We ran r2SCAN on r2SCAN+rVV10 geometries on a C atom (in C4H10Al; bonded to 2 H, C and Al; C-C 1.54 Å, C-Al 1.96 Å) of the adsorbed product of the step O-H* + AlEt3 → O-AlEt2* + C2H6 on (101) face of alpha-cristobalite SiO2 carrying 4.9 hydroxyls per square nanometre as single silanols (at a coverage of 0.61/nm²) (remark: the product may have lower forms) and found that its Bader charge of C (ground state) is -0.63 e, its Bader charge of C (with the core hole, counting its charge) is -1.30 e and its adsorbate's gain of Bader electrons with the core hole (which overstates the charge transfer) is 0.08.
We ran r2SCAN with half a core hole on an O atom (neighbours Ga at 1.90 Å (which has 4 O), Zn at 2.14 Å (4 O), In at 2.18 Å (4 O), Zn at 2.22 Å (4 O); 2.51 Å from the defect) at an O vacancy (charge +2; the missing O was bonded to 1 Ga and 3 Zn; nearest metals Zn at 2.1 Å, Zn at 2.1 Å, Ga at 2.1 Å, Zn at 2.3 Å and Ga at 3.1 Å) in glassy InGaZnO4 (smeared by 1 eV, energy axis anchored to the peak position measured for ZnO) (remark: not checked against measurements; a learned potential made the glass) and found that its peak cross-section of the O K-edge absorption (1st of 3 peaks) is 1.24 Mb, its peak cross-section of the O K-edge absorption (2nd of 3 peaks) is 1.24 Mb and its peak cross-section of the O K-edge absorption (3rd of 3 peaks) is 0.52 Mb.